Computed values

According to scalar-relativistic Hartree-Fock, a free pair of neutral silicon and lead atoms (lowest electronic state found, relative to the separated-atom limit) (remark: not checked against measurements; lacks spin-orbit coupling, which matters here) has an interaction energy (1 Å apart) of 141.6 eV, an interaction energy (1.1 Å apart) of 91.66 eV, an interaction energy (1.2 Å apart) of 60.61 eV, an interaction energy (1.3 Å apart) of 40.67 eV, an interaction energy (1.4 Å apart) of 27.49 eV and an interaction energy (1.5 Å apart) of 18.59 eV.
At the scalar-relativistic r²SCAN level, a free pair of neutral iron and strontium atoms (lowest electronic state found, relative to the separated-atom limit) (remark: not checked against measurements) shows an interaction energy (2 Å apart) of 0.490 eV, an interaction energy (2.2 Å apart) of 0.042 eV and an interaction energy (2.4 Å apart) of -0.572 eV.
At the scalar-relativistic LDA level, a free pair of neutral sulfur and arsenic atoms (lowest electronic state found, relative to the separated-atom limit) (remark: not checked against measurements) shows an interaction energy (0.5 Å apart) of 1044.0 eV, an interaction energy (0.6 Å apart) of 575.4 eV, an interaction energy (0.7 Å apart) of 330.8 eV, an interaction energy (0.8 Å apart) of 203.1 eV, an interaction energy (0.9 Å apart) of 130.5 eV and an interaction energy (1 Å apart) of 85.15 eV.
According to scalar-relativistic CCSD(T), a free pair of neutral arsenic and xenon atoms (lowest electronic state found, relative to the separated-atom limit) (remark: not checked against measurements) has an interaction energy (1.4 Å apart) of 47.86 eV, an interaction energy (1.5 Å apart) of 33.34 eV, an interaction energy (1.6 Å apart) of 23.22 eV, an interaction energy (1.8 Å apart) of 11.36 eV, an interaction energy (2 Å apart) of 5.767 eV and an interaction energy (2.2 Å apart) of 3.210 eV.
According to scalar-relativistic CCSD(T), a free pair of neutral antimony and thallium atoms (lowest electronic state found, relative to the separated-atom limit) (remark: not checked against measurements) has an interaction energy (0.9 Å apart) of 564.7 eV, an interaction energy (1 Å apart) of 359.4 eV and an interaction energy (1.1 Å apart) of 229.0 eV.
At the scalar-relativistic Hartree-Fock level, a free pair of neutral germanium and lanthanum atoms (lowest electronic state found, relative to the separated-atom limit) (remark: not checked against measurements) shows an interaction energy (1.3 Å apart) of 65.71 eV, an interaction energy (1.4 Å apart) of 44.87 eV, an interaction energy (1.5 Å apart) of 30.41 eV, an interaction energy (1.6 Å apart) of 20.48 eV, an interaction energy (1.8 Å apart) of 9.026 eV and an interaction energy (2 Å apart) of 3.542 eV.
According to scalar-relativistic MP2, an isolated pair of neutral Na and Xe atoms (lowest electronic state found, relative to the separate atoms) (remark: not checked against measurements; the basis may hold a barely bound electron too tightly) has an interaction energy (0.35 Å apart) of 3000.9 eV.
At the scalar-relativistic PBE0 level, an isolated pair of neutral Y and Nb atoms (lowest electronic state found, relative to the separate atoms) (remark: not checked against measurements) shows an interaction energy (0.8 Å apart) of 491.8 eV, an interaction energy (0.9 Å apart) of 310.1 eV, an interaction energy (1 Å apart) of 196.7 eV, an interaction energy (1.1 Å apart) of 124.4 eV, an interaction energy (1.2 Å apart) of 79.24 eV and an interaction energy (1.3 Å apart) of 50.02 eV.